Computed values

When the neutral point defect Ge$_{\mathrm{Si}}$ (site 1 of 3) in rhombohedral GeSi$_3$C (R$\bar{3}$m) (40 atoms per supercell) is calculated with r2SCAN+SOC, the density of electronic states g(E) within roughly 0.4 eV on either side of the Fermi level is 0.054 states/eV per atom.
We ran LAK on the (101) surface of GeSi4 (I41/amd) (11.5 Å film, hydrogen-capped) and found that its calculated band gap E$_g$ is 1.5 eV. When Si0.8Ge0.2 (alloy, amorphous) is measured, the optical gap is 1.62 eV (film, hydrogenated (a-Si1-xGex:H), glow discharge).